{"compound": "GaInZnO₄", "space_group": "R3m", "system": "La_In center, ordered structure, neutral defects, concentration 1 × 10²⁰ cm⁻³, directionally averaged", "method": "r2SCAN + T-matrix and Boltzmann transport", "remark": "this method missed its lab check; the real, disordered material conducts heat much less well", "lattice thermal conductivity at 300 K (with only the defect's mass change) [W/(m K)]": 24.5, "lattice thermal conductivity at 300 K (with only the defect's force-constant change) [W/(m K)]": 22.6}
{"compound": "silanol-terminated SiO₂ (α-cristobalite, (101) face) with 4.9 single ≡Si–OH sites per nm²", "system": "surface O atom (bonded to Si, and to Hf of the adsorbate; 0.4 Å below the adsorbate-free surface's top heavy atom) beside the adsorbed product of the step O-H* + Hf(NEtMe)4 → O-Hf(NEtMe)3* + HNEtMe, at a coverage of 0.61/nm²", "method": "HSE06 ΔSCF on r2SCAN+rVV10 geometries", "remark": "its lab check passed, but had no case like this; the product may have lower forms", "core-level O 1s binding energy (from the vacuum level of the adsorbate-free surface, calibrated to one measured line) [eV]": 536.31, "core-level O 1s binding-energy shift (relative to the substrate's own line) [eV]": -1.64}